KLi₂AcBi₂ (P-3m1) by DFT-PBEsol (remark: without LO-TO splitting) → highest zone-center phonon frequency 329 cm-1
RhCo₂Pt (I-4m2), (100) slab, 5.5 Å thick film by HISS (remark: doubtful: it includes the strain energy of another functional's geometry) → surface energy 1.6 J/m2
Y2Pt6P (R-3m) by DFT-r2SCAN → volume 17 Å³/atom
niningerite (magnesium sulfide) by DFT-HSE06 → calculated band gap 3.8 eV
CdHgSeTe (Pmc21), (110) surface, 7.7 Å film by r2SCAN+SOC (remark: doubtful: it includes the strain energy of another functional's geometry) → surface energy 0.2 J/m2
Cd₃Hg₃SeTe₅ (P1), neutral Hg-site vacancy (V_Hg) (next to 4 Te), pure-element reservoirs, 24-atom supercell by PET-OMat-S (machine-learned potential) → formation energy 1.6 eV
CuSn2Sb3 (Cc), Pb substituting for Sn (site 2 of 2), 1 in 12 by vdW-DF-cx → density of states within about 0.4 eV of the Fermi level 0.196 states/eV per atom
MgGa2Se2Te2 (C2) by BEEF-vdW → calculated widest gap near the Fermi level 1.551 eV, calculated gap between filled and empty levels 1.551 eV
IrRhZnAl (F-43m) by vdW-DF3-opt2 (remark: doubtful: it includes the strain energy of another functional's geometry) → formation energy -0.7 eV/atom
B5N2P2As (I-4m2), Se substituting for P, 10% Se by r2SCAN+SOC → calculated widest gap near the Fermi level 0.406 eV, calculated gap between filled and empty levels 0.000 eV
Hf2ZrC3 (C2/m), neutral Zr vacancy, 24-atom cell by r2SCAN+SOC → density of states within about 0.4 eV of the Fermi level 0.313 states/eV per atom
Ba₅Nb₄O₁₅ (P-3m1), Ga incorporated on the Nb sublattice (Ga_Nb) (3-fold site), 1 in every 4 substituted by PBEsol+SOC → net spin moment of the cell 2.001 μB, largest spin moment on one atom 0.527 μB, largest orbital moment on one atom, in size 0.005 μB
Ba2Pt6GeAs (R-3m), (10-10) surface, 7.7 Å film by DFT-HSE06 (remark: doubtful: it includes the strain energy of another functional's geometry) → surface energy 0.9 J/m2
InSnBi (I4mm), (100) slab, 7.2 Å thick film by DFT-PBEsol → surface energy 0.4 J/m2
RhPd3As8 (R-3) by DFT-r2SCAN → volume 18 Å³/atom
Y3Ag3Al8 (C2/m), Zn substituting for Al (5-fold site), 1 in 16 by BEEF-vdW (remark: doubtful: it includes the strain energy of another functional's geometry) → substitution energy -0.1 eV
La2Rh2Pd (P4/mbm), (101) surface, 6.9 Å film by MS-B86bl → density of states within about 0.2 eV of the Fermi level 0.335 states/eV per atom
SrMg₂PtIn (I4mm) by DFT-r2SCAN → lattice constant a 4.429 Å, lattice constant c 12.61 Å
Li₂SnGeS₄ (Cm), neutral S-site vacancy (V_S) (site 1 of 3), 32-atom host supercell by rev-vdW-DF2 → calculated widest gap near the Fermi level 1.752 eV, calculated gap between filled and empty levels 1.752 eV
Ta₃AlC₂ MAX phase, Na incorporated on the Ta sublattice (Na_Ta) (3-fold site), 1 in every 24 substituted by DFT-PBEsol → density of states within about 0.4 eV of the Fermi level 0.254 states/eV per atom
SrYAgSSe₂ (Cmcm) by LAK (remark: doubtful: it includes the strain energy of another functional's geometry) → formation energy -1.7 eV/atom
NiCu₆Zn (P4/mmm) by DFT-HSE06 → density of states within about 0.4 eV of the Fermi level 0.243 states/eV per atom
Sr₅Al₅Sn (P-6m2) by OFR2 (remark: doubtful) → density of states within about 0.4 eV of the Fermi level 0.386 states/eV per atom
1T-titanium diselenide (P-3m1), Ca incorporated on the Ti sublattice (Ca_Ti), 1 in every 9 substituted by optB88-vdW (remark: doubtful: it includes the strain energy of another functional's geometry) → substitution energy 0.6 eV